Simulation summary

The (100) surface of monoclinic CoGeSb (P2₁/c) (slab: large) was studied in learned potential, on a structure that it relaxed and DFT didn't, where its machine-learning force field (MLFF) adsorption energy ΔE_ads of H at a geometry relaxed only with the MLFF equals -0.21 eV, its machine-learning force field (MLFF) adsorption energy ΔE_ads of S at a geometry relaxed only with the MLFF equals -0.92 eV and its ΔE_H* − ΔE_S* (ML potential, geometry relaxed by the same potential and not by DFT) equals 0.71 eV.

Within learned potential, on a structure that it relaxed and DFT didn't, the (0001) surface of Mo2N (P63/mmc) (slab: large) is found to have a machine-learning force field (MLFF) adsorption energy ΔE_ads of H at a geometry relaxed only with the MLFF of -0.58 eV, a machine-learning force field (MLFF) adsorption energy ΔE_ads of N at a geometry relaxed only with the MLFF of -1.21 eV and a ΔE_H* − ΔE_N* (ML potential, geometry relaxed by the same potential and not by DFT) of 0.63 eV.

Within learned potential, on a structure that it relaxed and DFT didn't, the (210) surface of tetragonal LaAg₂Cd₈In (I4₁/amd) (slab: large) is found to have a machine-learning force field (MLFF) adsorption energy ΔE_ads of H at a geometry relaxed only with the MLFF of -0.03 eV.

The (100) surface of monoclinic Ir₃PdSn₄ (P2₁/c) (slab: large) was studied in learned potential, on a structure that it relaxed and DFT didn't, where its machine-learning force field (MLFF) adsorption energy ΔE_ads of H at a geometry relaxed only with the MLFF equals -0.51 eV, its machine-learning force field (MLFF) adsorption energy ΔE_ads of S at a geometry relaxed only with the MLFF equals -0.69 eV and its ΔE_H* − ΔE_S* (ML potential, geometry relaxed by the same potential and not by DFT) equals 0.18 eV.

The (11-20) surface of RhSeCl (R3m) (slab: large) was studied in learned potential, on a structure that it relaxed and DFT didn't, where its machine-learning force field (MLFF) adsorption energy ΔE_ads of H at a geometry relaxed only with the MLFF equals -0.75 eV.

The (110) surface of cubic TiFe₃Co₈Ge₄ (Pm3̄m) was studied in learned potential, on a structure that it relaxed and DFT didn't, where its machine-learning force field (MLFF) adsorption energy ΔE_ads of H at a geometry relaxed only with the MLFF equals -0.80 eV, its machine-learning force field (MLFF) adsorption energy ΔE_ads of N at a geometry relaxed only with the MLFF equals -0.86 eV and its MLIP adsorption energy of NH₂ at the MLIP-relaxed geometry, without DFT relaxation equals -0.98 eV.

Within learned potential, on a structure that it relaxed and DFT didn't, the (111) surface of cubic Fe₇Ni₁₆B₆ (F4̄3m) is found to have a machine-learning force field (MLFF) adsorption energy ΔE_ads of H at a geometry relaxed only with the MLFF of -0.65 eV, a MLIP adsorption energy of OH at the MLIP-relaxed geometry, without DFT relaxation of -0.70 eV and an E_ads(H) − E_ads(OH) (ML potential energies and geometry, not DFT-relaxed) of 0.05 eV.

Within learned potential, on a structure that it relaxed and DFT didn't, the (110) surface of tetragonal HfTaC₂ (P4/mmm) is found to have a machine-learning force field (MLFF) adsorption energy ΔE_ads of H at a geometry relaxed only with the MLFF of 0.18 eV, a machine-learning force field (MLFF) adsorption energy ΔE_ads of N at a geometry relaxed only with the MLFF of 0.44 eV and a ΔE_H* − ΔE_N* (ML potential, geometry relaxed by the same potential and not by DFT) of -0.26 eV.